We ran rev-vdW-DF2 on the surface dissociation step AlF₂I* + * → AlFI* + F* on Al/Co-terminated CoAl(110) and found that its Al-F distance in the transition state (breaking bond) is 2.63 Å, its magnitude of the transition state's imaginary frequency (rigid slab) is 136 cm-1, its net Bader charge on the adsorbate in the transition state is -0.54 e and its zero-point correction to the forward barrier is -0.02 eV. We ran rev-vdW-DF2 on AlF_ads + H_ads → Al_ads + HF_ads on aluminum-terminated Al₃Ta(110) (remark: a lower path, on which other bonds change too, may exist) and found that its Al-F distance in the transition state (breaking bond) is 1.98 Å, its F-H distance in the transition state (forming bond) is 1.20 Å, its magnitude of the transition state's imaginary frequency (rigid slab) is 986 cm-1, its net Bader charge on the adsorbate in the transition state is -0.23 e and its zero-point correction to the forward barrier is -0.08 eV.